{"compound": "fourth intermediate in the aqueous cleavage of the Ge-O bond of GeF3-OSi(OH)3 (a cluster model of a silicate of Ge) by water", "system": "3 further explicit waters, in pure water, associative path; at this point: adduct", "method": "ωB97M-V/SMD//B3LYP-D4", "Ge-O WBO (bond to leaving group)": 0.25, "IAO charge on the central Ge atom [e]": 1.82, "IAO charge q(O) of the leaving atom [e]": -0.83}